According to HISS + one-dimensional multiphonon theory with HSE06 coupling, the (Mg_Ga–Vac_Ga) defect complex in GaN (gallium mononitride) (M_tot = 0 μ_B at q = 0, M_tot = 1 μ_B at q = -1, metastable state at q = -1) (remark: such values missed their lab check badly, and real capture can be far faster) has a direct multiphonon capture cross-section at 300 K (electron capture at charge 0) of 1.1e-16 cm².
According to HSE06 + one-dimensional multiphonon theory, the (O_N–Vac_N) defect complex in beta-trisilicon tetranitride in P63/m (on N bonded to 3 Si at 1.73 Å on average and N bonded to 3 Si at 1.74 Å on average, magnetization 1 μB per cell at charge -1 and 0 μB per cell at charge -2) (remark: from an extrapolated curve; depends on where the coupling is taken; such values missed their lab check badly, and real capture can be far faster) has a direct multiphonon capture cross-section at 300 K (electron capture at charge -1) of 1.9e-19 cm², a direct multiphonon capture cross-section at 150 K (electron capture at charge -1) of 1.7e-20 cm², a direct multiphonon capture cross-section at 450 K (electron capture at charge -1) of 7.1e-19 cm², a direct multiphonon capture coefficient at 300 K (electron capture at charge -1) of 2.6e-12 cm³/s and an activation energy of the capture cross-section near 300 K (electron capture at charge -1) of 0.09 eV.
According to HSE06 + one-dimensional multiphonon theory, the point defect N_O in anatase titanium(IV) oxide (M_tot = 1 μ_B at q = +6, M_tot = 0 μ_B at q = +5, metastable state at q = +5) (remark: it has rearranged away from the named sites; one charge is never the lowest (negative U); an unsure charge correction; the host also self-traps holes; such values missed their lab check badly, and real capture can be far faster) has a direct multiphonon capture cross-section at 300 K (hole capture at charge +5) of 1.2e-18 cm², a direct multiphonon capture cross-section at 150 K (hole capture at charge +5) of 1e-19 cm², a direct multiphonon capture cross-section at 450 K (hole capture at charge +5) of 3.5e-18 cm², a direct multiphonon capture coefficient at 300 K (hole capture at charge +5) of 1.2e-11 cm³/s and an activation energy of the capture cross-section near 300 K (hole capture at charge +5) of 0.08 eV.
At the HISS + one-dimensional multiphonon theory with HSE06 coupling level, the (Li_Zn–Sn_Ga) defect complex in InGaZnO4 (indium gallium zinc oxide) in P2/m (no cation disorder, net spin moment per supercell 1 μB in charge state +1 and 0 μB in charge state 0) (remark: other routes probably dominate; such values missed their lab check badly, and real capture can be far faster) shows a direct multiphonon capture cross-section at 300 K (electron capture at charge +1) of 6.6e-24 cm².
At the HSE06 + one-dimensional multiphonon theory level, Co on Si's site in 3C-SiC in F-43m (net spin 0 μB at charge +1 and 1 μB at charge 0) (remark: a lower electronic state was found; such values missed their lab check badly, and real capture can be far faster) shows a direct multiphonon capture cross-section at 300 K (hole capture at charge 0) of 6.6e-17 cm², a direct multiphonon capture cross-section at 150 K (hole capture at charge 0) of 7.2e-17 cm², a direct multiphonon capture cross-section at 450 K (hole capture at charge 0) of 7.9e-17 cm², a direct multiphonon capture coefficient at 300 K (hole capture at charge 0) of 5.9e-10 cm³/s and an activation energy of the capture cross-section near 300 K (hole capture at charge 0) of 0.01 eV.
According to r2SCAN + one-dimensional multiphonon theory with HSE06 coupling, the point defect Te_O in c-diindium trioxide (spin state with total moment 0 μB for defect charge +2 and 1 μB for defect charge +1) (remark: one charge is never the lowest (negative U); the host also self-traps holes; the repulsion is overstated; such values missed their lab check badly, and real capture can be far faster) has a direct multiphonon capture cross-section at 300 K (hole capture at charge +1) of 4.2e-23 cm².
According to HSE06 + one-dimensional multiphonon theory, the point defect Vac_Al in theta-aluminum(III) oxide (aluminum site having 4 oxygen neighbours, mean distance 1.77 Å, excess of spin-up over spin-down worth 2 μB at charge -1 and 1 μB at charge -2, charge -1 relaxed to a metastable form) (remark: from an extrapolated curve; near or past the s-wave limit, so it only shows fast capture; depends on where the coupling is taken; such values missed their lab check badly, and real capture can be far faster) has a direct multiphonon capture cross-section at 300 K (hole capture at charge -2) of 7.8e-13 cm², a direct multiphonon capture cross-section at 150 K (hole capture at charge -2) of 1.5e-12 cm², a direct multiphonon capture cross-section at 450 K (hole capture at charge -2) of 5.9e-13 cm², a direct multiphonon capture coefficient at 300 K (hole capture at charge -2) of 3.6e-06 cm³/s and an activation energy of the capture cross-section near 300 K (hole capture at charge -2) of -0.02 eV.
At the HSE06 + one-dimensional multiphonon theory level, the point defect Ge_La in hexagonal lanthanum sesquioxide in P-3m1 (M_tot = 1 μ_B at q = 0, M_tot = 0 μ_B at q = -1, metastable state at q = 0) (remark: one charge is never the lowest (negative U); the host also self-traps holes; from an extrapolated curve; other routes probably dominate; such values missed their lab check badly, and real capture can be far faster) shows a direct multiphonon capture cross-section at 300 K (hole capture at charge -1) of 2.9e-17 cm², a direct multiphonon capture cross-section at 150 K (hole capture at charge -1) of 7.1e-18 cm², a direct multiphonon capture cross-section at 450 K (hole capture at charge -1) of 1.2e-16 cm², a direct multiphonon capture coefficient at 300 K (hole capture at charge -1) of 2.3e-10 cm³/s and an activation energy of the capture cross-section near 300 K (hole capture at charge -1) of 0.08 eV.